Simulation summary

Q: What does r2SCAN+rVV10 give for a free-standing (11-20) film of 16 cation layers cut from wurtzite (P63mc) AlN (bare) (remark: not checked against measurements)?
A: The polar displacement in the film's middle as a share of the bulk's (along the bulk's direction) is 100 %, the polar displacement of the cations relative to the anions in the film's middle (in-plane magnitude) is 0.588 Å and the polar displacement of the cations relative to the anions in the film's middle (out-of-plane magnitude) is 0.000 Å.

Task: estimate the LAK on r2SCAN geometries result for an O atom (bonded to 2 In, 1 Ga and 1 Zn; 3.06 Å from the defect) at interstitial H (charge -1; as a hydroxyl; nearest metals Zn at 2.5 Å, In at 2.6 Å, Zn at 2.6 Å, In at 3.0 Å and Zn at 3.0 Å) in InGaZnO4 in a low-density amorphous state at 4.75 g/cm³ (remark: such values missed their lab check; a learned potential made the glass; it may ionize in a larger cell; metals trap two of the electrons, and in HSE06 such forms are almost never as stable as charge +1).
Answer: quadrupole coupling C_Q of ¹⁷O -2.36 MHz

Q: What does r2SCAN on r2SCAN+rVV10 geometries give for a surface Si atom (bonded to 3 Si, and to Si of the adsorbate; level with the adsorbate-free surface's top heavy atom) beside the adsorbed product of the step Si-H* + SiH2I2 → Si-SiH2I* + HI on Si(100)-(2×1), with one H on each dimer atom (coverage 0.85 per nm²) (remark: the product may have lower forms)?
A: The Bader charge of Si (ground state) is -0.02 e and the Bader charge of Si (with the core hole, counting its charge) is -1.50 e.

Q: What does rev-vdW-DF2 give for the reaction NH* + O* → OH* + N* on Al-terminated RuAl(100) (remark: this method missed its lab check; a lower minimum lies just before the saddle)?
A: The activation barrier from the separately adsorbed reactants is 0.66 eV.

Task: estimate the PBE0-D3(BJ)//ωB97X-D3(BJ) result for gaseous HfI(NMe2) (name: (dimethylamido)iodohafnium) (remark: not checked against measurements).
Answer: vertical ionization energy 6.60 eV, adiabatic ionization energy 6.33 eV and adiabatic electron affinity 0.77 eV

Q: What does rev-vdW-DF2 give for the reaction RuCp2* → Ru(cyclo[CCHCHCHCH])(Cp)* + H* on Ru(0001) precovered with 3.8 NH per nm² (1.59 nm² cell) (remark: this method missed its lab check on clean surfaces' barriers; any barrier to entering the layer is left out)?
A: The energy of the transition state relative to the gas-phase reactant is -0.33 eV.

Task: estimate the LAK on r2SCAN geometries result for an H atom (neighbours In at 1.75 Å (which has 4 O), Ga at 1.83 Å (4 O); nearest O at 2.38 and 2.44 Å) at an O vacancy holding two H (charge 0; as two H on metals; the missing O was bonded to 1 In and 3 Zn; nearest metals Zn at 1.9 Å, Zn at 2.1 Å, In at 2.1 Å, Zn at 2.8 Å and Zn at 3.3 Å) in amorphous multicomponent oxide with In, Ga and Zn cations in a mole ratio of 3:1:1 (remark: such values missed their lab check, which had only other elements; a learned potential made the glass).
Answer: quadrupole coupling C_Q of ²H 0.079 MHz and field-gradient asymmetry η 0.16

Q: What does r2SCAN meta-GGA give for a free-standing 1.69 nm diameter [110] nanowire of cubic Ir (Fm-3m) (periodic cell containing 43 atoms)?
A: The share of the bulk's bonds lost in the ideal cut (bonds of up to 3.27 Å) is 14 % and the share of undercoordinated atoms in the ideal cut is 47 %.